DFT results

Al8AsP3Sb4 [R3m] by PBE+D3(BJ) (remark: doubtful: it includes the strain energy of another functional's geometry) => enthalpy of mixing ΔH<sub>mix</sub> from the R3m end members Al<sub>2</sub>AsSb and Al<sub>2</sub>PSb 1.154 meV/atom